Relaxed structures from a DFT study of these cases:
- a single W adatom on TiN(111), with a full layer of NH in the places of the next N
- a 2-atom W cluster on TiN(111), with a full layer of NH in the places of the next N
- a 3-atom W cluster on TiN(111), with a full layer of NH in the places of the next N
- a 4-atom W cluster on TiN(111), with a full layer of NH in the places of the next N
- a 5-atom W cluster on TiN(111), with a full layer of NH in the places of the next N
- a 6-atom W cluster on TiN(111), with a full layer of NH in the places of the next N

They can include metastable forms and reference structures, such as a clean host or a free molecule. Learned potentials proposed many of the starting structures, and made any amorphous part.

A slab (H12N48O12Ti48W5), relaxed in r2SCAN+rVV10 with the first 48 atoms held:
125
Lattice="10.3475 0 0 -5.1737 8.9612 0 0 0 28.9" pbc="T T F"
O 1.725 0 2
O 6.898 0 2
O -0.862 1.494 2
O 4.311 1.494 2
O 1.725 2.987 2
O 6.898 2.987 2
O -0.862 4.481 2
O 4.311 4.481 2
O -3.449 5.974 2
O 1.725 5.974 2
O -0.862 7.468 2
O 4.311 7.468 2
Ti 3.449 0 2.95
Ti 8.623 0 2.95
Ti 0.862 1.494 2.95
Ti 6.036 1.494 2.95
Ti -1.725 2.987 2.95
Ti 3.449 2.987 2.95
Ti 0.862 4.481 2.95
Ti 6.036 4.481 2.95
Ti -1.725 5.974 2.95
Ti 3.449 5.974 2.95
Ti -4.312 7.468 2.95
Ti 0.862 7.468 2.95
N 0 0 4.17
N 5.174 0 4.17
N 2.587 1.494 4.17
N 7.761 1.494 4.17
N 0 2.987 4.17
N 5.174 2.987 4.17
N -2.587 4.481 4.17
N 2.587 4.481 4.17
N 0 5.974 4.17
N 5.174 5.974 4.17
N -2.587 7.468 4.17
N 2.587 7.468 4.17
Ti 1.725 0 5.389
Ti 6.898 0 5.389
Ti -0.862 1.494 5.389
Ti 4.311 1.494 5.389
Ti 1.725 2.987 5.389
Ti 6.898 2.987 5.389
Ti -0.862 4.481 5.389
Ti 4.311 4.481 5.389
Ti -3.449 5.974 5.389
Ti 1.725 5.974 5.389
Ti -0.862 7.468 5.389
Ti 4.311 7.468 5.389
N 3.442 0.008 6.617
N 8.632 0.003 6.614
N 0.863 1.498 6.613
N 6.038 1.487 6.612
N 3.447 2.991 6.613
N 8.615 2.975 6.615
N 0.868 4.481 6.613
N 6.024 4.475 6.608
N -1.733 5.972 6.61
N 3.464 5.981 6.612
N 0.869 7.47 6.615
N 6.027 7.476 6.611
Ti 0.006 0.016 7.845
Ti 5.162 0.003 7.821
Ti -0.016 2.993 7.815
Ti 5.176 2.962 7.813
Ti 2.613 4.498 7.83
Ti 7.734 4.474 7.811
Ti -0.019 5.978 7.788
Ti -2.606 7.478 7.815
Ti 2.612 7.479 7.823
Ti 2.57 1.516 7.851
Ti 7.74 1.462 7.861
Ti 5.203 5.98 7.851
N 6.9 0.002 9.036
N 1.716 2.996 9.026
N -0.883 4.455 9.038
N -3.425 5.97 9.03
N 1.719 5.968 8.996
N -0.879 7.493 9.045
N 1.735 0.03 9.07
N 4.296 1.519 9.054
N 9.47 1.454 9.075
N 6.9 2.954 9.061
N 4.32 4.502 9.053
N 4.324 7.464 9.08
Ti 0.882 7.473 10.147
Ti 0.877 4.412 10.222
Ti 6.026 4.465 10.212
Ti -1.76 5.954 10.193
Ti -4.274 7.457 10.233
Ti 3.434 0.054 10.298
Ti 0.832 1.495 10.303
Ti 5.977 1.487 10.288
Ti 8.629 2.923 10.296
Ti 3.463 3.056 10.289
Ti 3.461 6.02 10.362
Ti 3.465 8.883 10.374
N -0.005 5.961 11.294
N 5.284 5.953 11.339
N 0.077 0.005 11.365
N 5.202 3.002 11.367
N -0.139 2.957 11.463
N -2.511 4.485 11.473
N 2.723 4.547 11.539
N -2.509 7.456 11.532
N -0.108 8.92 11.487
N 7.688 1.405 11.571
N 2.541 1.602 11.577
N 3.169 7.472 12.009
H 7.126 4.503 12.206
H -3.225 7.282 12.244
H 5.188 5.86 12.347
H 0.122 0.057 12.379
H 2.967 1.106 12.363
H 7.935 1.998 12.376
H 5.168 3.024 12.383
W 1.532 3.293 12.436
W 1.66 6.08 12.4
W 1.543 8.706 12.449
W -0.747 7.193 12.688
H 3.96 7.525 12.661
W -0.786 4.544 12.759
H 0.968 7.389 13.719
H -1.756 3.498 13.787
H 0.479 3.751 13.917
H -1.483 6.005 13.872

A slab (H12N48O12Ti48W5), relaxed in r2SCAN+rVV10 with the first 48 atoms held:
125
Lattice="10.3475 0 0 -5.1737 8.9612 0 0 0 28.9" pbc="T T F"
O 1.725 0 2
O 6.898 0 2
O -0.862 1.494 2
O 4.311 1.494 2
O 1.725 2.987 2
O 6.898 2.987 2
O -0.862 4.481 2
O 4.311 4.481 2
O -3.449 5.974 2
O 1.725 5.974 2
O -0.862 7.468 2
O 4.311 7.468 2
Ti 3.449 0 2.95
Ti 8.623 0 2.95
Ti 0.862 1.494 2.95
Ti 6.036 1.494 2.95
Ti -1.725 2.987 2.95
Ti 3.449 2.987 2.95
Ti 0.862 4.481 2.95
Ti 6.036 4.481 2.95
Ti -1.725 5.974 2.95
Ti 3.449 5.974 2.95
Ti -4.312 7.468 2.95
Ti 0.862 7.468 2.95
N 0 0 4.17
N 5.174 0 4.17
N 2.587 1.494 4.17
N 7.761 1.494 4.17
N 0 2.987 4.17
N 5.174 2.987 4.17
N -2.587 4.481 4.17
N 2.587 4.481 4.17
N 0 5.974 4.17
N 5.174 5.974 4.17
N -2.587 7.468 4.17
N 2.587 7.468 4.17
Ti 1.725 0 5.389
Ti 6.898 0 5.389
Ti -0.862 1.494 5.389
Ti 4.311 1.494 5.389
Ti 1.725 2.987 5.389
Ti 6.898 2.987 5.389
Ti -0.862 4.481 5.389
Ti 4.311 4.481 5.389
Ti -3.449 5.974 5.389
Ti 1.725 5.974 5.389
Ti -0.862 7.468 5.389
Ti 4.311 7.468 5.389
N 8.624 0.003 6.613
N 0.858 1.485 6.616
N 6.039 1.493 6.607
N -1.724 2.985 6.612
N 3.449 2.987 6.608
N 0.855 4.473 6.622
N 6.046 4.48 6.615
N -1.728 5.975 6.613
N 3.46 5.976 6.622
N -4.309 7.466 6.612
N 0.855 7.481 6.611
N -1.725 8.958 6.606
Ti 2.589 1.492 7.821
Ti 7.756 1.503 7.832
Ti 5.174 2.984 7.821
Ti -2.563 4.478 7.835
Ti 2.588 4.479 7.79
Ti -0.005 5.986 7.792
Ti -2.593 7.477 7.831
Ti 2.58 7.477 7.792
Ti 5.165 8.94 7.835
Ti 5.154 0.034 7.867
Ti -0.014 2.958 7.854
Ti 5.206 5.972 7.854
N 4.301 1.512 9.032
N 1.712 2.965 9.046
N -0.854 4.479 9.047
N 4.337 4.481 9.046
N 1.736 5.954 9.044
N -0.845 7.487 9.043
N 4.309 7.46 9.047
N 1.7 8.956 9.043
N 1.69 0.001 9.077
N 9.46 1.479 9.059
N 6.915 3.018 9.077
N -3.423 5.989 9.059
Ti 3.452 0.021 10.241
Ti 8.554 0.02 10.229
Ti 6.017 1.503 10.241
Ti 3.466 2.957 10.166
Ti -1.707 6.044 10.229
Ti 0.802 1.446 10.295
Ti 0.802 4.416 10.263
Ti 6.108 4.51 10.294
Ti 3.536 5.994 10.263
Ti 0.861 7.471 10.292
Ti -1.696 2.939 10.353
Ti -4.283 7.419 10.353
N 5.143 0.052 11.351
N 7.7 1.466 11.364
N 2.553 4.54 11.391
N 0.055 6.041 11.447
N -2.532 7.506 11.365
N 2.502 7.454 11.446
N 2.524 1.576 11.504
N 5.135 3.082 11.504
N -2.456 4.493 11.544
N 5.098 8.854 11.544
N -0.131 2.746 11.564
N 5.448 5.967 11.563
H 3.004 1.121 12.286
H 5.288 2.44 12.287
H 0.057 0.508 12.352
H 7.719 1.427 12.379
H 7.292 4.686 12.352
H -2.507 7.471 12.38
H 0.047 8.88 12.358
W 1.615 3.246 12.532
W -0.546 4.487 12.492
W 4.143 4.705 12.531
W 4.147 7.196 12.493
W 1.661 6.085 12.774
H 3.238 3.353 13.554
H 0.465 3.724 13.915
H 4.305 5.939 13.915
H 0.245 6.042 13.902
H 2.416 7.289 13.899

A slab (H12N48O12Ti48W6, net moment 0.4 μB), relaxed in r2SCAN+rVV10 with the first 48 atoms held:
126
Lattice="10.3475 0 0 -5.1737 8.9612 0 0 0 28.9" pbc="T T F"
O 1.725 0 2
O 6.898 0 2
O -0.862 1.494 2
O 4.311 1.494 2
O 1.725 2.987 2
O 6.898 2.987 2
O -0.862 4.481 2
O 4.311 4.481 2
O -3.449 5.974 2
O 1.725 5.974 2
O -0.862 7.468 2
O 4.311 7.468 2
Ti 3.449 0 2.95
Ti 8.623 0 2.95
Ti 0.862 1.494 2.95
Ti 6.036 1.494 2.95
Ti -1.725 2.987 2.95
Ti 3.449 2.987 2.95
Ti 0.862 4.481 2.95
Ti 6.036 4.481 2.95
Ti -1.725 5.974 2.95
Ti 3.449 5.974 2.95
Ti -4.312 7.468 2.95
Ti 0.862 7.468 2.95
N 0 0 4.17
N 5.174 0 4.17
N 2.587 1.494 4.17
N 7.761 1.494 4.17
N 0 2.987 4.17
N 5.174 2.987 4.17
N -2.587 4.481 4.17
N 2.587 4.481 4.17
N 0 5.974 4.17
N 5.174 5.974 4.17
N -2.587 7.468 4.17
N 2.587 7.468 4.17
Ti 1.725 0 5.389
Ti 6.898 0 5.389
Ti -0.862 1.494 5.389
Ti 4.311 1.494 5.389
Ti 1.725 2.987 5.389
Ti 6.898 2.987 5.389
Ti -0.862 4.481 5.389
Ti 4.311 4.481 5.389
Ti -3.449 5.974 5.389
Ti 1.725 5.974 5.389
Ti -0.862 7.468 5.389
Ti 4.311 7.468 5.389
N 0.855 1.478 6.611
N 6.037 1.497 6.612
N 3.453 2.982 6.606
N 8.614 2.993 6.612
N 0.852 4.483 6.616
N 6.052 4.491 6.618
N -1.729 5.983 6.619
N 3.444 5.981 6.61
N -4.3 7.468 6.615
N 0.851 7.472 6.616
N -1.719 8.953 6.619
N 3.448 8.957 6.613
Ti 5.18 0.014 7.849
Ti 2.58 1.487 7.794
Ti 7.769 1.489 7.792
Ti -0.018 2.966 7.797
Ti 5.182 3.001 7.806
Ti 2.586 4.476 7.761
Ti -0.02 5.986 7.84
Ti 5.168 5.992 7.792
Ti 2.566 7.482 7.831
Ti -2.571 4.494 7.872
Ti -2.587 7.474 7.855
Ti 5.158 8.926 7.85
N 4.313 1.513 9.032
N 9.487 1.46 9.044
N 1.717 2.965 9.015
N 6.925 3.021 9.05
N -0.86 4.488 9.034
N 4.322 4.479 9.013
N 1.726 5.991 9.009
N 4.306 7.458 9.029
N 6.864 0.013 9.062
N -3.415 5.974 9.097
N -0.873 7.482 9.091
N -3.475 8.935 9.062
Ti 0.873 4.489 10.122
Ti 3.46 5.986 10.149
Ti 3.467 2.933 10.234
Ti 3.397 0.045 10.284
Ti 0.871 1.435 10.275
Ti 6.098 1.596 10.254
Ti -1.633 2.958 10.284
Ti 6.005 4.555 10.338
Ti 6.03 7.386 10.336
Ti 3.361 8.95 10.259
Ti -1.593 6.008 10.446
Ti 0.796 7.471 10.351
N -2.582 7.533 11.342
N 7.765 1.503 11.361
N 5.28 3.07 11.436
N 2.615 4.448 11.377
N 5.144 0.216 11.524
N 2.479 1.391 11.511
N -0.027 2.85 11.524
N -2.429 4.414 11.483
N 5.091 8.844 11.537
N 2.502 7.51 11.552
N 5.801 5.969 12.01
N -0.295 6.534 12.058
H 7.295 4.21 12.261
H 0.475 8.787 12.324
H 0.013 0.496 12.355
H 7.781 1.51 12.379
W 1.637 5.846 12.408
H -2.615 7.653 12.35
W 4.158 1.846 12.487
W 1.735 3.037 12.512
W -0.568 4.484 12.539
W 4.269 4.603 12.508
W 4.177 7.178 12.455
H 6.605 6.051 12.642
H -0.704 7.203 12.715
H 0.975 4.487 13.687
H 2.767 2.221 13.828
H 4.703 3.185 13.757
H 4.006 5.908 13.825
H -1.613 4.935 13.901
